According to GGA-PBEsol, tetragonal Ba2Mg4PbSb3 (barium magnesium lead antimonide) in P-4m2 (remark: doubtful: the cell and its end members may not have kept one structure) has an energy relative to the composition-weighted average of BaMg2Pb2 and BaMg2Sb2 in their P4/nmm forms of 6.859 meV/atom.
At the vdW-DF-C09 level, BaMg2PbSb in Pmm2 (remark: doubtful: it includes the strain energy of another functional's geometry) shows an energy relative to the composition-weighted average of BaMg2Pb2 and BaMg2Sb2 in their P4/nmm forms of -11.36 meV/atom.